Formula	Case	Method	Remark	Bonded O–Ga distance [angstrom]	Bonded O–Zn distance [angstrom]	Bonded O–In distance [angstrom]	Substrate–adsorbate bond distance d(O–Zn) [angstrom]
am-InGaZnO4 with a surface OH concentration of 6.9 per nm²	surface O atom (bonded to Ga, Zn and In, and to Zn of the adsorbate; 2.1 Å below the adsorbate-free surface's top heavy atom) beside the adsorbed product of the step O-ZnEt* + H2O → O-Zn(OH)* + C2H6 (earlier: ZnEt2 binds at O-H and loses Et as C2H6), coverage 0.86 × 10¹⁴ cm⁻²	r2SCAN+rVV10	one small patch, and a learned potential made the glass; the surface is metastable, as it has a lower form; the product may have lower forms	1.91	1.98	2.24	2.13